{"formula": "complex of a regular Si–Si bond and added N close to the Si(001)–SiO2 interface (structural model 3)", "case": "1.6 Å into the Si from interface 1", "xc": "hybrid DFT (HSE06)", "remark": "one site in one model; its rebonding leaves an atom further out short of a bond; this method missed its lab check", "isotropic Si-29 hyperfine coupling of the atom with the most spin (charge state 0) [MHz]": -324.3}
{"formula": "O vacancy with added NH near the interface of SiO2 on the polar faces of 4H-SiC (model 3)", "case": "0.8 Å into the amorphous SiO2 from interface 1, the Si face, (0001), of 4H-SiC against SiO2", "xc": "hybrid DFT (HSE06)", "remark": "one site in one model; the passivant doesn't stay bonded at the defect; its rebonding leaves an atom further out short of a bond; this method missed its lab check", "isotropic Si-29 hyperfine coupling of the atom with the most spin (charge state -1) [MHz]": -647.4}
{"formula": "Si vacancy with added 2 H near the interface of pseudomorphic Si0.5Ge0.5 on Si(001)", "case": "3.4 Å into the Si from interface 1", "xc": "hybrid DFT (HSE06)", "remark": "one site in one model; this method missed its lab check", "isotropic Si-29 hyperfine coupling of the atom with the most spin (charge state -1) [MHz]": -415.9}
{"formula": "O vacancy near the interface of amorphous SiO2 on monolayer MoS2", "case": "4.0 Å into the amorphous SiO2 from interface 2, at a site bonded to 2 Si", "xc": "HSE06+D3(BJ)", "remark": "one site in one model; this method missed its lab check", "isotropic Si-29 hyperfine coupling of the atom with the most spin (charge state +1) [MHz]": -1206.4}
{"formula": "a Si vacancy near the interface of Si4O5N2 on Si(001)", "case": "2.1 Å into the Si from interface 1, at a site bonded to 4 Si", "xc": "hybrid DFT (HSE06)", "remark": "one site in one model; this method missed its lab check", "isotropic Si-29 hyperfine coupling of the atom with the most spin (charge state +1) [MHz]": -380.8}
{"formula": "silicon monovacancy near the interface of Si2N2O with the (001) face of silicon", "case": "5.2 Å into the Si from interface 1, at a site bonded to 4 Si", "xc": "hybrid DFT (HSE06)", "remark": "one site in one model; this method missed its lab check", "isotropic Si-29 hyperfine coupling of the atom with the most spin (charge state +1) [MHz]": -199.7}
{"formula": "interstitial H in the Al2O3/Si(001) interface region", "case": "0.0 Å into the amorphous Al2O3 from interface 2, the lower (001) face of Si against Al2O3, bonded to 1 Si at charge +1, bonded to 1 Si at charge -1", "xc": "hybrid DFT (HSE06)", "remark": "one site in one model; its rebonding leaves an atom further out short of a bond; this method missed its lab check", "isotropic Si-29 hyperfine coupling of the atom with the most spin (charge state 0) [MHz]": -321.9}
{"formula": "Ga dangling bond (backed by three As) with Si in place of the Ga near the interface of Al2O3 on In0.5Ga0.5As(110)", "case": "1.1 Å into the In0.5Ga0.5As from interface 1, the upper (110) face of In0.5Ga0.5As against Al2O3", "xc": "hybrid DFT (HSE06)", "remark": "one site in one model; this method missed its lab check", "isotropic Si-29 hyperfine coupling of the atom with the most spin (charge state +1) [MHz]": -346.0}
{"formula": "oxygen-vacancy–hydrogen complex near the interface of an amorphous SiO2 film on amorphous InGaZnO4", "case": "5.6 Å into the amorphous SiO2 from interface 2", "xc": "hybrid DFT (HSE06)", "remark": "one site in one model; this method missed its lab check", "isotropic Si-29 hyperfine coupling of the atom with the most spin (charge state 0) [MHz]": -1271.0}
{"formula": "an N vacancy with added H near the interface of SiO2 on the polar faces of GaN", "case": "1.3 Å into the GaN from interface 1, the Ga face, (0001), of GaN against SiO2", "xc": "hybrid DFT (HSE06)", "remark": "one site in one model; its depth differs with its charge; this method missed its lab check", "isotropic Si-29 hyperfine coupling of the atom with the most spin (charge state +1) [MHz]": -306.3}